Computed values

(10-10) surface of GaN, capped with one NH2 per top-layer Ga and one H per top-layer N, after uptake of 1.0 HF per nm², 0.99 nm² cell by r²SCAN+rVV10 => pre-modification mean Bader charge of surface N that becomes bonded to 1 added H -1.31 e, q_N from Bader analysis, averaged over surface N with 1 bonded added H, after modification -1.16 e
I-exchanged Si(110):H (one H per top Si atom) with 9.6 H per nm² converted to I, 1.25 nm² cell by r²SCAN+rVV10 (remark: a rebuilt layer, which a real surface needn't reach) => pre-modification mean Bader charge of surface Si that becomes bonded to 1 added I 0.50 e, average backbond length to Si before the modification for surface Si bound to 1 of the added I (intact backbonds only) 2.347 Å, mean Si–Si back-bond length after modification, intact back bonds of surface Si bonded to 1 added I 2.344 Å
originally bare (1-102) face of alpha-Al2O3 with 4.1 oxygen atoms removed per square nanometer and 2 Cl put in place of each, 1.22 nm² cell by r²SCAN+rVV10 (remark: a rebuilt layer, which a real surface needn't reach) => pre-modification mean Bader charge, lifted surface Al bonded to 2 added Cl 2.58 e, average Bader charge after modification on lifted surface Al bonded to 2 added Cl 2.53 e
α-quartz SiO2(10-10) with 7.6 vicinal silanols per nm², after adsorbing 3.1 HF per nm², 1.31 nm² cell by r²SCAN+rVV10 => pre-modification mean Bader charge, lifted surface O bonded to 1 added H -1.47 e, average Bader charge after modification on lifted surface O bonded to 1 added H -1.22 e